Within SOGGA, HfZrSiGeO8 [I-4m2] is found to have a formation energy of -2.94 eV per atom.